Simulation summary

Formula  Symmetry  Case  Theory  Remark  ΔE_sub [eV]
tetragonal NbMoRu2  P4/mmm  Zr substitutional on Nb, 1 in 8  PBE  doubtful: it includes the strain energy of another functional's geometry  -0.40